Crystal	Symmetry	Method	Remark	Result
tetragonal Sn3Ge2C	I-4m2	r2SCAN	without LO-TO splitting	highest phonon wavenumber at q = 0 (without LO–TO splitting) 448 cm⁻¹
monoclinic ordered Si0.5Sn0.5	Cm	HSEsol	doubtful	calculated bandgap 0.26 eV